Computed values

crystal & symmetry & functional & remark & surface energy σ [J m-2] \\
\hline
Cs6Ta5ReOCl4F30(01-1) slab & P1, No. 1 & r2SCAN+rVV10 & perhaps lowered by a distortion & 0.18 \\